First-principles data

compound  case  theory  remark  quadrupole coupling C_Q of ²H [MHz]  field-gradient asymmetry η
amorphous InGaZnO4 of low density (5.53 g/cm³)  H atom (of a hydroxyl; nearest O at 1.002 and 1.59 Å; its O has Zn at 1.91 Å (which has 4 O), Zn at 1.97 Å (3 O)) at interstitial H (charge -1; as a hydroxyl; nearest metals Zn at 2.4 Å, Zn at 2.5 Å, Zn at 2.7 Å, In at 3.2 Å and Ga at 3.3 Å)  LAK on r2SCAN geometries  such values missed their lab check, which had only other elements; a learned potential made the glass; it may ionize in a larger cell; metals trap two of the electrons, and in HSE06 such forms are almost never as stable as charge +1; includes a lasting rearrangement of the glass  0.186  0.07